DFT results

* monoclinic CaGe2O5: SevenNet-l3i5 (machine-learned potential) ΔEf -2.1 eV/atom
* Sr2HgO3 in R-3m: MACE-MPA-0 (machine-learned potential) ΔEf -2.2 eV/atom
* ZrSnSi2CGe3 in Cm: HSE06 ΔEf 0.2 eV/atom
* TaTiW8 in P-1: r2SCAN ΔEf -0.1 eV/atom
* Cu2ZnHfS4 in I-42m: PBEsol ΔEf -0.8 eV/atom
* AlInGaBSb4 in Pm: rev-vdW-DF2 (remark: doubtful: it includes the strain energy of another functional's geometry) ΔEf 0.1 eV/atom
* Bi3O4Br in P4/mmm: r²SCAN+D4 ΔEf -1.4 eV/atom
* LaAuZn2Si in Imm2: HSE06 (remark: doubtful: it includes the strain energy of another functional's geometry) ΔEf -0.6 eV/atom
* ordered In0.25Ga0.75P0.75Sb0.25 in P3m1: AM05 ΔEf -0.2 eV/atom
* VMo2Co9 in P-3m1: r²SCAN+rVV10 ΔEf 0.1 eV/atom
* ordered MgSe0.2S0.4Te0.4 in Imm2: PBEsol+D3(BJ) ΔEf -1.1 eV/atom
* InAl4Sb5 in I-4: r²SCAN+D3(BJ) (remark: doubtful: it includes the strain energy of another functional's geometry) ΔEf -0.2 eV/atom
* InGa2PBi2 in P3m1: PBEsol+D3(BJ) (remark: doubtful: it includes the strain energy of another functional's geometry) ΔEf 0.1 eV/atom
* BaY in P63/mmc: PET-MAD-S 1.6 (machine-learned potential) ΔEf 0.3 eV/atom
* K5H3F2 in C2/m: LDA (remark: doubtful: it includes the strain energy of another functional's geometry) ΔEf -1.3 eV/atom
* CaPbF6 in R-3: PBEsol+D3(BJ) (remark: doubtful: it includes the strain energy of another functional's geometry) ΔEf -2.6 eV/atom